With r2SCAN+rVV10, we obtain for Sn₃S (space group Pmm2, no. 25) a mean atoms-in-molecules (AIM) charge on Sn of 0.34 e and a mean atoms-in-molecules (AIM) charge on S of -1.02 e.
With r2SCAN, we obtain for LaPt₃P (space group P4mm, no. 99) a mean atoms-in-molecules (AIM) charge on La of 1.72 e, a mean atoms-in-molecules (AIM) charge on Pt of -0.58 e and a mean atoms-in-molecules (AIM) charge on P of 0.03 e.
With r2SCAN+rVV10, we obtain for Sr2ZnSnN (space group P21/m) a mean atoms-in-molecules (AIM) charge on Sr of 1.41 e, a mean atoms-in-molecules (AIM) charge on Zn of 0.06 e, a mean atoms-in-molecules (AIM) charge on Sn of -1.09 e and a mean atoms-in-molecules (AIM) charge on N of -1.78 e.
Calculations on YPt₃Zn₂ (space group P6₃/mmc, no. 194) with r2SCAN yield a mean atoms-in-molecules (AIM) charge on Y of 1.86 e, a mean atoms-in-molecules (AIM) charge on Pt of -0.96 e and a mean atoms-in-molecules (AIM) charge on Zn of 0.51 e.
With r2SCAN+U, we obtain for Li2Fe3PtO8 (space group R-3m) a mean atoms-in-molecules (AIM) charge on Li of 0.91 e, a mean atoms-in-molecules (AIM) charge on Fe of 1.92 e, a mean atoms-in-molecules (AIM) charge on Pt of 1.64 e and a mean atoms-in-molecules (AIM) charge on O of -1.15 e.
Calculations on Y₂Pt₃InSi₄ (space group P4̄m2, no. 115) with r2SCAN yield a mean atoms-in-molecules (AIM) charge on Y of 1.78 e, a mean atoms-in-molecules (AIM) charge on Pt of -2.07 e, a mean atoms-in-molecules (AIM) charge on In of 0.37 e and a mean atoms-in-molecules (AIM) charge on Si of 0.57 e.
Calculations on TaTeS (space group P21/m) with r2SCAN+rVV10 yield a mean atoms-in-molecules (AIM) charge on Ta of 1.54 e, a mean atoms-in-molecules (AIM) charge on Te of -0.54 e and a mean atoms-in-molecules (AIM) charge on S of -1.01 e.
Calculations on Sc3AuN (space group C2/c) with r2SCAN yield a mean atoms-in-molecules (AIM) charge on Sc of 1.61 e, a mean atoms-in-molecules (AIM) charge on Au of -2.81 e and a mean atoms-in-molecules (AIM) charge on N of -2.01 e.